Compound, Theory, Result
ZnS (110) (F-43m)/MgF2 (110) (P4_2/mnm) stack, r2SCAN+rVV10, work of separation 0.292 J/m²; shortest distance across 2.15 Å; interface dipole -0.0356 eV
Pm-3m FeCo(110) on Fddd TiSi2(111), r2SCAN+rVV10, work of separation 3.73 J/m²; shortest distance across 2.19 Å; contact potential 0.468 eV